{"formula": "the gas-phase dissociative ionization e⁻ + GeClBr → GeCl⁺ + Br + 2 e⁻", "xc": "PBE0-D3(BJ)//ωB97X-D3(BJ)", "remark": "not checked against measurements", "thermochemical threshold E_th(0 K) [eV]": 10.92}
{"formula": "F_O defect in melt-quenched amorphous InGaZnO4 (quench rate: 3 K/ps)", "case": "O site with Zn–O = 1.97 Å and In–O = 2.10, 2.27, 2.45 Å before defect formation, E_F = E_CBM, chemical potentials from ½F2 and ½O2", "xc": "DD-PBE0", "remark": "a learned potential made the glass; not checked against measurements; one site in one model; includes a lasting rearrangement of the glass", "E_form, charge state -1 [eV]": -0.67}
{"formula": "gas-phase negative ion formation via e⁻ + CS2 → CS + S⁻", "xc": "r2SCAN-D4//ωB97X-D3(BJ)", "remark": "not checked against measurements", "thermochemical threshold E_th(0 K) [eV]": 2.95}
{"formula": "gas-phase reaction Ir(MeCp)(cod) → IrH(cod) + cyclo[C(CH2)CHCHCHCH]", "case": "cod: 1,5-cyclooctadiene", "xc": "transition-state theory on CCSD(T)//PBE0-D3(BJ) with Lindemann falloff", "remark": "the same calculation in ωB97M-V missed its lab check on main-group rates; the saddle lies below the separated products", "lg(k/s⁻¹) at 300 °C in 100 Pa of N2": -16.6}
{"formula": "substitutional F on the O site in amorphous Ga-Zn-O (Ga:Zn = 2:1)", "case": "O site originally coordinated by two Ga at 1.82 and 1.84 Å and one Zn at 1.95 Å", "xc": "HISS", "remark": "a learned potential made the glass; not checked against measurements; one site in one model; includes a lasting rearrangement of the glass", "V_O filling energy per ½F2 (charge 0 vacant, +1 occupied, ε_F at the CBM, negative if energy is released) [eV]": -4.14, "V_O filling energy per ½F2 (charge +2 vacant, +1 occupied, ε_F at the CBM, negative if energy is released) [eV]": -5.80}
{"formula": "H2S adsorbed on bare Rh(111)", "case": "coverage 1.01 per nm², intact", "xc": "rev-vdW-DF2", "remark": "the same calculation in r2SCAN+rVV10 missed its lab check; at best metastable, as a reacted form is lower in r2SCAN+rVV10", "adsorption energy E_ads (negative = exothermic) [eV]": -1.03}
{"formula": "hexagonal NbSi2", "xc": "r2SCAN + Boltzmann transport", "remark": "this method missed its lab check", "electron-phonon resistivity at 373 K along [100] [micro-ohm cm]": 53.3, "phonon-limited electrical resistivity along c at 373 K [micro-ohm cm]": 28.4, "direction-averaged phonon-limited resistivity at 373 K [micro-ohm cm]": 41.2}
{"formula": "acid dissociation [Cu(OH)(H2O)5]²⁺ ⇌ [CuO(H2O)4]⁺ + H2O + H⁺ in water", "xc": "PBE0-D3(BJ)/SMD//B3LYP-D4 with no outer waters and a literature proton hydration energy", "remark": "the same calculation in ωB97M-V/SMD missed its lab check; the method's mean absolute error on like measurements is 4.1 log units; a ligand is largely a radical, so the oxidation state is only formal", "acid dissociation constant (pKa) at 25 °C": -2.1}
{"formula": "amorphous In-Ga-Zn-O (In:Ga:Zn = 1:1:2)", "case": "Zn atom (bonded to 4 O; 3.85 Å from the defect) at interstitial H (charge -1; as H on metal; nearest metals Zn at 1.7 Å, Zn at 1.9 Å, In at 2.2 Å, Zn at 2.7 Å and Ga at 3.5 Å)", "xc": "HSE06 on r2SCAN geometries", "remark": "such values missed their lab check; a learned potential made the glass; usually not the lowest form at this charge; the sign means little, as η is near 1", "⁶⁷Zn quadrupolar coupling constant C_Q [MHz]": -30.3}
{"formula": "Ir(111), with a quarter layer of O in fcc hollows (2×2)", "case": "reacted SiHMe3 (split into C3H9Si (on O) and H (on O)), coverage 0.98 per nm²", "xc": "r2SCAN on r2SCAN+rVV10 geometries", "remark": "other products may be lower", "surface work function in the presence of the adsorbate [eV]": 4.53}
{"formula": "monoclinic HfO2", "sg": "P21/c", "case": "Fe(Hf), charge +1, spin 5/2, about C1 symmetry, nucleus: O with 1 Fe at 2.21 Å and 2 Hf at 2.21 to 2.25 Å, 2.21 Å from the atom with the most spin", "xc": "HSE06", "N_p↑ − N_p↓ in the atom's PAW sphere [electrons]": 0.747}
{"formula": "Al(N(CH3)2)(C2H5)2 adsorbed on Al-terminated Al3Ta(110)", "xc": "r2SCAN+rVV10//rev-vdW-DF2", "remark": "the same calculation in rev-vdW-DF2 missed its lab check; some starts fell apart, so it may be short-lived", "E_ads (negative if bound) [eV]": -2.34, "formation energy taking Al(s), CH4(g), NH3(g) and H2(g) as the reference states [eV]": 2.71}
{"formula": "zinc-blende Ge0.5Si0.5", "case": "Rh(Si)", "xc": "HSE06", "ZPL (e⁻ capture at q = +1) [eV]": 0.71}
{"formula": "In-Zn-O in the amorphous phase (In:Zn at. ratio 2:1)", "case": "O atom (neighbours Zn at 1.95 Å (which has 4 O), In at 2.09 Å (6 O), In at 2.11 Å (6 O)), pristine structure from quench run 2", "xc": "r2SCAN ΔSCF", "remark": "not checked against measurements; a learned potential made the glass", "O 1s chemical shift in binding energy, referenced to the average of all O sites in the defect-free film [eV]": -0.53}
{"formula": "β-Si3N4(0001) with 6.0 OH/nm² and 6.0 NH/nm²", "case": "reaction Ru(dmbd)(CO)3 → Ru(dmbd)(CO)2* + CO (Ru(dmbd)(CO)3 = tricarbonyl(2,3-dimethylbutadiene)ruthenium), 1.50 nm² supercell, gas pressure 10 Pa", "xc": "transition-state theory on HSE06-D3(BJ)//r2SCAN+rVV10", "remark": "not checked against measurements; the slab has a lower form; with estimated vibrations", "Arrhenius activation energy for desorption of the gaseous product at 250 °C [eV]": 0.14, "log10(k_des/s⁻¹) of the gaseous product at 250 °C": 11.9}
{"formula": "In-Ga-O in the amorphous phase (In:Ga at. ratio 3:1)", "case": "O atom (bonded to 3 In and 1 Ga; 3.57 Å from the defect) at an O vacancy (charge +2; the missing O was bonded to 3 In and 1 Ga; nearest metals Ga at 1.9 Å, In at 2.3 Å, In at 2.5 Å, In at 2.5 Å and In at 3.4 Å)", "xc": "HSE06 on r2SCAN geometries", "remark": "such values missed their lab check; a learned potential made the glass; includes a lasting rearrangement of the glass", "¹⁷O QCC (C_Q) [MHz]": -1.88}